Task: estimate the DFT-r2SCAN result for an O atom (bonded to 3 Ga; 3.73 Å from the defect) at interstitial H (charge -1; as a hydroxyl; nearest metals Zn at 2.3 Å, Ga at 2.3 Å, Ga at 2.4 Å, Ga at 2.7 Å and Ga at 3.0 Å) in amorphous Ga-Zn-O with Ga:Zn = 5:1 (remark: such values missed their lab check; a learned potential made the glass; metals trap two of the electrons; includes a lasting rearrangement of the glass).
Answer: ¹⁷O C_Q 5.32 MHz and η_Q 0.55

Task: estimate the LAK on r2SCAN geometries result for an O atom (bonded to 3 Ga; 2.28 Å from the defect) at an O vacancy holding two H (charge +2; as one H on metal and a hydroxyl; the missing O was bonded to 2 In and 2 Ga; nearest metals Ga at 1.9 Å, Ga at 2.4 Å, In at 2.5 Å, In at 3.0 Å and In at 3.4 Å) in amorphous multicomponent oxide with In, Ga and Zn cations in a mole ratio of 2:3:1 (remark: such values missed their lab check; a learned potential made the glass).
Answer: ¹⁷O C_Q 3.68 MHz

Q: What does HSE06 on r2SCAN geometries give for an O atom (bonded to 2 In and 2 Zn; to 2 In and 1 Zn without the defect; 3.29 Å from the defect) at an O vacancy with one H 2.5 Å away (charge -1; as H on metal; the missing O was bonded to 3 In; the metals nearest to the vacant site are In at 1.9 Å, In at 2.2 Å, In at 2.4 Å, In at 2.5 Å and Ga at 3.6 Å) in amorphous multicomponent oxide with In, Ga and Zn cations in a mole ratio of 5:1:6 (remark: such values missed their lab check; a learned potential made the glass; it may ionize in a larger cell; metals trap two of the electrons, and in HSE06 such forms are almost never as stable as charge +1; includes a lasting rearrangement of the glass)?
A: The ¹⁷O C_Q is 4.16 MHz.

Task: estimate the DFT-r2SCAN result for an O atom (bonded to 3 Ga; 3.06 Å from the defect) at an O vacancy holding one H (charge +1; as H on metal; the missing O was bonded to 1 In and 2 Ga; nearest metals Ga at 2.0 Å, In at 2.1 Å, Ga at 3.0 Å, Ga at 3.1 Å and Ga at 3.6 Å) in amorphous In-Ga oxide (In:Ga = 1:5) (remark: such values missed their lab check; a learned potential made the glass).
Answer: ¹⁷O C_Q 4.53 MHz and η_Q 0.70